At the r2SCAN level, an O atom (bonded to 1 In and 2 Ga; 3.79 Å from the defect) at an O vacancy holding one H (charge +1; as H on metal; the missing O was bonded to 2 In, 1 Ga and 1 Zn; nearest metals Ga at 1.7 Å, Zn at 2.0 Å, In at 2.6 Å, In at 2.9 Å and Ga at 3.2 Å) in amorphous InGaZnO4 of low density (5.53 g/cm³) (remark: not checked against measurements; a learned potential made the glass; without the cell's charged background, about 0.2 eV higher per unit of positive charge; with the core hole its sign may differ) shows an initial-state O 1s core-level binding energy shift relative to the O average in the defect-free film of -0.22 eV and an O 1s binding energy shift without final-state effects, relative to the same atom in the absence of the defect of -0.12 eV.